At the transition-state theory on optB88-vdW//r2SCAN+rVV10 (no better than guessing on published processes) level, the initial uptake of tricarbonyl(2,3-dimethylbutadiene)ruthenium with no inhibitor on Si(110), with one H on each top Si atom versus methylated amorphous SiO2 (a model of SiOCH), with 2.8 Si-CH3 and 1.4 OH per nm² (precursor at 10 Pa) (remark: r2SCAN+rVV10 missed its lab check on sticking probabilities; first steps on ideal surfaces, not a film's selectivity; one patch of a glass that a learned potential made; the slab may have a lower form; this approach missed its lab check on selectivity; uptake on SiOCH may be too low) shows a decimal logarithm of the uptake-rate ratio H:Si(110) to SiOCH at 150 °C of -5.5.